Simulation summary

Sn2GeSiO8 in C2, monoclinic, neutral Ge_i center, 24 atoms per supercell, pure elements as reference / LDA (remark: doubtful: it includes the strain energy of another functional's geometry) / E_f: 0.42 eV
GaAl3As4 in P2/m, neutral Al-on-Ga antisite, 32-atom cell, from the pure elements / WC (remark: doubtful: it includes the strain energy of another functional's geometry) / E_f: -0.60 eV
Sc5InN6 in Cmmm, neutral Sc vacancy (site 3 of 3), 24-atom cell, from the pure elements / RPBE (remark: doubtful: it includes the strain energy of another functional's geometry) / E_f: 8.64 eV
NbTaLi2O6 in R3, rhombohedral, neutral v_Ta center, 40 atoms per supercell, pure elements as reference / PBEsol / E_f: 18.04 eV
CaScPt4 in F-43m, neutral Sc-on-Ca antisite, 24-atom cell, from the pure elements / r²SCAN / E_f: -0.45 eV
PtK2C2 in P-3m1, trigonal, neutral O_i center, 30 atoms per supercell, pure elements as reference / PBE (remark: doubtful: it includes the strain energy of another functional's geometry) / E_f: -0.58 eV
TiHfSi4 in F222, orthorhombic, neutral v_Ti center, 36 atoms per supercell, pure elements as reference / SevenNet-l3i5 (machine-learned potential) / E_f: 3.56 eV
ScInAl2N4 in P2/m, neutral In-on-Al antisite (site 1 of 2), 32-atom cell, from the pure elements / PBEsol / E_f: 3.70 eV
Co4WNb in F-43m, cubic, neutral W_Nb center, 24 atoms per supercell, pure elements as reference / PBEsol / E_f: 0.37 eV
Zn3Mg2SeTe4 in Cm, monoclinic, neutral v_Mg center (next to 4 Te), 30 atoms per supercell, pure elements as reference / PBE+D3(BJ) (remark: doubtful: it includes the strain energy of another functional's geometry) / E_f: 3.51 eV
ZnMgO2 in Amm2, orthorhombic, neutral H_i center, 32-atom supercell at -0.5% equibiaxial strain parallel to (10-10), pure elements as reservoirs / PBEsol / E_f: 1.82 eV
Cd3Zn3S5Se in P3m1, neutral Zn vacancy (site 1 of 3), 36-atom cell, from the pure elements / MACE-MPA-0 (machine-learned potential) / E_f: 3.24 eV